Compound  Case  Theory  Remark  Result
first intermediate in the aqueous cleavage of the Si-Si bond of Si(OSiH3)3-SiH3 (a cluster model of silicon under its native oxide) by F⁻  3 further explicit waters, etchant at 1 mol/L, associative path; at this point: adduct  ωB97M-V/SMD//B3LYP-D4  -  Wiberg bond index of the Si–Si bond to the leaving group 0.88; intrinsic atomic orbital partial charge on the central silicon atom 1.53 e; leaving-silicon IAO charge 0.28 e; WBI(Si–F, new bond) 0.44
first transition state in the aqueous cleavage of the Si-Si bond of SiH2(SiH3)-SiH3 (a cluster model of silicon) by F⁻ with NH4⁺  3 further explicit waters, etchant at 1 mol/L, its parts already together, associative path; at this point: Si-F forms  ωB97M-V/SMD//B3LYP-D4  -  Wiberg bond index of the Si–Si bond to the leaving group 1; intrinsic atomic orbital partial charge on the central silicon atom 0.31 e; leaving-silicon IAO charge 0.38 e; forming-bond Si–F Wiberg index 0.14
first transition state in the aqueous cleavage of the Si-Si bond of Si(SiH3)(OH)2-SiH3 (a cluster model of silicon) by OH⁻ with N(CH3)4⁺  3 further explicit waters, etchant at 1 mol/L, its parts already together, associative path; at this point: Si-O forms  ωB97M-V/SMD//B3LYP-D4  -  Wiberg bond index of the Si–Si bond to the leaving group 0.93; intrinsic atomic orbital partial charge on the central silicon atom 1.08 e; leaving-silicon IAO charge 0.33 e; forming-bond Si–O Wiberg index 0.19
first transition state in the aqueous oxidation of the Si-Si bond of Si(SiH3)2(OH)-SiH3 (a cluster model of silicon) by H2O2 with F⁻  3 further explicit waters, etchant at 1 mol/L, its parts already together, multistep oxidation; at this point: Si-O forms and H transfer  ωB97M-V/SMD//B3LYP-D4  -  Wiberg bond index of the Si–Si bond to the leaving group 0.93; intrinsic atomic orbital partial charge on the central silicon atom 0.47 e; leaving-silicon IAO charge 0.47 e
the intermediate in the aqueous cleavage of the Si-Si bond of Si(SiH3)2(OH)-SiH3 (a cluster model of silicon) by HF2⁻ with NH4⁺  3 further explicit waters, etchant at 1 mol/L, its parts already together, associative path; at this point: adduct  ωB97M-V/SMD//B3LYP-D4  -  Wiberg bond index of the Si–Si bond to the leaving group 0.97; intrinsic atomic orbital partial charge on the central silicon atom 0.51 e; leaving-silicon IAO charge 0.39 e; WBI(Si–F, new bond) 0.25
first intermediate in the aqueous cleavage of the Si-Si bond of Si(OSiH3)2(SiH3)-SiH3 (a cluster model of silicon under its native oxide) by HF2⁻  3 further explicit waters, etchant at 1 mol/L, associative path; at this point: adduct  ωB97M-V/SMD//B3LYP-D4  -  Wiberg bond index of the Si–Si bond to the leaving group 0.91; intrinsic atomic orbital partial charge on the central silicon atom 1.11 e; leaving-silicon IAO charge 0.31 e; WBI(Si–F, new bond) 0.36
first transition state in the aqueous oxidation of the Si-Si bond of Si(SiH3)2(OH)-SiH3 (a cluster model of silicon) by HO2⁻  6 further explicit waters, etchant at 1 mol/L, multistep oxidation; at this point: Si-O forms  ωB97M-V/SMD//B3LYP-D4  -  Wiberg bond index of the Si–Si bond to the leaving group 0.93; intrinsic atomic orbital partial charge on the central silicon atom 0.62 e; leaving-silicon IAO charge 0.34 e; forming-bond Si–O Wiberg index 0.19
first transition state in the aqueous cleavage of the Si-Si bond of Si(SiH3)(NH2)(OH)-SiH3 (a cluster model of silicon with nitrogen) by OH⁻  3 further explicit waters, etchant at 1 mol/L, associative path; at this point: Si-O forms  ωB97M-V/SMD//B3LYP-D4  -  Wiberg bond index of the Si–Si bond to the leaving group 0.89; intrinsic atomic orbital partial charge on the central silicon atom 1.04 e; leaving-silicon IAO charge 0.27 e; forming-bond Si–O Wiberg index 0.17
first intermediate in the aqueous cleavage of the Si-Si bond of SiH2(OH)-SiH2BH3⁻ (a cluster model of boron-doped silicon) by OH⁻  3 further explicit waters, etchant at 1 mol/L, associative path; at this point: adduct  ωB97M-V/SMD//B3LYP-D4  continuum solvation is poor at so high a charge  Wiberg bond index of the Si–Si bond to the leaving group 0.95; intrinsic atomic orbital partial charge on the central silicon atom 0.83 e; leaving-silicon IAO charge 0.25 e
the intermediate in the aqueous oxidation of the Si-Si bond of Si(SiH3)2(OH)-SiH3 (a cluster model of silicon) by H2O2  3 further explicit waters, etchant at 1 mol/L, multistep oxidation; at this point: adduct  ωB97M-V/SMD//B3LYP-D4  -  Wiberg bond index of the Si–Si bond to the leaving group 0.79; intrinsic atomic orbital partial charge on the central silicon atom 0.68 e; leaving-silicon IAO charge 0.18 e
intermediate in the aqueous cleavage of the Si-Si bond of Si(SiH3)(OH)2-SiH3 (a cluster model of silicon) by HF with H3O⁺  3 further explicit waters, etchant at 1 mol/L, its parts already together, associative path; at this point: adduct  ωB97M-V/SMD//B3LYP-D4  -  Wiberg bond index of the Si–Si bond to the leaving group 0.78; intrinsic atomic orbital partial charge on the central silicon atom 1.23 e; leaving-silicon IAO charge 0.14 e; WBI(Si–F, new bond) 0.41
first transition state in the aqueous oxidation of the Si-Si bond of SiH(SiH3)2-SiH3 (a cluster model of silicon) by H2O2  3 further explicit waters, etchant at 1 mol/L, multistep oxidation; at this point: Si-O forms and 2 H transfers  ωB97M-V/SMD//B3LYP-D4  -  Wiberg bond index of the Si–Si bond to the leaving group 0.94; intrinsic atomic orbital partial charge on the central silicon atom -0.03 e; leaving-silicon IAO charge 0.50 e
second transition state in the aqueous cleavage of the Si-Si bond of Si(SiH3)2(OH)-SiH3 (a cluster model of silicon) by HF with HCl  3 further explicit waters, etchant at 1 mol/L, its parts already together, associative path; at this point: Si-Si breaks and 2 H transfers  ωB97M-V/SMD//B3LYP-D4  -  Wiberg bond index of the Si–Si bond to the leaving group 0.09; intrinsic atomic orbital partial charge on the central silicon atom 1.07 e; leaving-silicon IAO charge -0.21 e
first transition state in the aqueous cleavage of the Si-Si bond of SiH2(OH)-SiH2SiH3 (a cluster model of silicon) by F⁻  3 further explicit waters, etchant at 1 mol/L, associative path; at this point: Si-F forms  ωB97M-V/SMD//B3LYP-D4  -  Wiberg bond index of the Si–Si bond to the leaving group 0.94; intrinsic atomic orbital partial charge on the central silicon atom 0.90 e; leaving-silicon IAO charge 0.15 e; forming-bond Si–F Wiberg index 0.13
intermediate in the aqueous cleavage of the Si-Si bond of SiH-Si at a corner of a ten-atom cage cut from silicon and capped with H, as on a (111) face (a cluster model of silicon) by HF2⁻  3 further explicit waters, etchant at 1 mol/L, associative path; at this point: adduct  ωB97M-V/SMD//B3LYP-D4  -  Wiberg bond index of the Si–Si bond to the leaving group 0.96; intrinsic atomic orbital partial charge on the central silicon atom 0.39 e; leaving-silicon IAO charge 0.20 e; WBI(Si–F, new bond) 0.27
third transition state in the aqueous cleavage of the Si-Si bond of SiH(NH2)2-SiH3 (a cluster model of silicon-rich nitride) by HF2⁻  3 further explicit waters, etchant at 1 mol/L, associative path; at this point: Si-Si breaks  ωB97M-V/SMD//B3LYP-D4  -  Wiberg bond index of the Si–Si bond to the leaving group 0.29; intrinsic atomic orbital partial charge on the central silicon atom 1.54 e; leaving-silicon IAO charge -0.26 e